DFT results

crystal & space group & method & remark & heat of formation [eV atom⁻¹] \\
\hline
Mo1 Si4 V1 & C2/m & PET-OMat-S (machine-learned potential) & - & -0.46 \\
Ag3PSe4 & Pmn21 & LDA & doubtful: it includes the strain energy of another functional's geometry & -0.02 \\
AuAgCl6 & R-3 & PET-MAD-S 1.6 (machine-learned potential) & - & -0.34 \\
Ga1 Mg2 Ru1 & Imm2 & PBEsol & - & -0.17 \\
Ag1 Au4 Sn3 & Pmm2 & PBEsol & - & -0.12 \\
Ba1 Sc1 Sn1 & P4/nmm & mBEEF & - & -0.62 \\
As3 C2 P1 V4 & Pm & r2SCAN+D3(BJ) & - & -0.43 \\
La3Sb2Se & P-3m1 & PBEsol & - & -1.52 \\